Simulation summary

amorphous SiO2 with 4.1 Si-CH3 per nm², HfCl4 adsorbed, 1.45 nm² cell | transition-state theory on ωB97M-V//r2SCAN+rVV10 (remark: not checked against measurements; one patch of a glass that a learned potential made; the slab may have a lower form) | Arrhenius activation energy of molecular desorption (250 °C): 0.97 eV | log10 of the rate constant of molecular desorption in s⁻¹ (150 °C): 5.2 | log10 of the rate constant of molecular desorption in s⁻¹ (250 °C): 7.4 | log10 of the rate constant of molecular desorption in s⁻¹ (350 °C): 8.9 | log10 of the rate constant of molecular desorption in s⁻¹ (450 °C): 10.0
amorphous Si$_3$N$_4$ film surface with NH$_2$ and NH site densities of 4.3 and 4.3 nm⁻², respectively, tricarbonyl(trimethylenemethane)ruthenium adsorbed on a full inhibitor layer of 2,2,6,6-tetramethyl-3,5-heptanedione (enol) (bound by Hthd + NH2* → C11H19O2* + NH3; 1.7 per nm²), less one molecule per cell,, in-plane cell area 1.16 nm² | transition-state theory on ωB97M-V//r2SCAN+rVV10 (remark: not checked against measurements; one patch of a glass that a learned potential made; the reference layer relaxed to a lower form; the slab has a lower form; with estimated vibrations) | Arrhenius activation energy of molecular desorption (250 °C): 0.78 eV | log10 of the rate constant of molecular desorption in s⁻¹ (150 °C): 8.3 | log10 of the rate constant of molecular desorption in s⁻¹ (250 °C): 10.1 | log10 of the rate constant of molecular desorption in s⁻¹ (350 °C): 11.3
bare (0001) face of ruthenium, HfCl4 adsorbed on a full inhibitor layer of C6H6 (bound by C6H6 → C6H6*; 2.5 per nm²), in-plane cell area 1.57 nm² | transition-state theory on optB88-vdW//r2SCAN+rVV10 (remark: not checked against measurements; with estimated vibrations) | Arrhenius activation energy of molecular desorption (250 °C): 0.49 eV | log10 of the rate constant of molecular desorption in s⁻¹ (150 °C): 10.6 | log10 of the rate constant of molecular desorption in s⁻¹ (250 °C): 11.8 | log10 of the rate constant of molecular desorption in s⁻¹ (350 °C): 12.5
bare (110) face of tungsten, Hf(NO3)4 adsorbed on a full inhibitor layer of acetylacetone (enol) (bound by Hacac → C5H7O2* + ½ H2; 2.7 per nm²), in-plane cell area 1.48 nm² | transition-state theory on optB88-vdW//r2SCAN+rVV10 (remark: not checked against measurements; with estimated vibrations) | Arrhenius activation energy of molecular desorption (250 °C): 0.89 eV | log10 of the rate constant of molecular desorption in s⁻¹ (150 °C): 7.0 | log10 of the rate constant of molecular desorption in s⁻¹ (250 °C): 9.0 | log10 of the rate constant of molecular desorption in s⁻¹ (350 °C): 10.4
a-Al$_2$O$_3$ with an OH site density of 7.2 sites/nm², benzaldehyde adsorbed, in-plane cell area 1.11 nm² | transition-state theory on rev-vdW-DF2//r2SCAN+rVV10 (remark: not checked against measurements; one patch of a glass that a learned potential made; the slab has a lower form) | Arrhenius activation energy of molecular desorption (250 °C): 0.96 eV | log10 of the rate constant of molecular desorption in s⁻¹ (150 °C): 6.4 | log10 of the rate constant of molecular desorption in s⁻¹ (250 °C): 8.6 | log10 of the rate constant of molecular desorption in s⁻¹ (350 °C): 10.1 | log10 of the rate constant of molecular desorption in s⁻¹ (450 °C): 11.1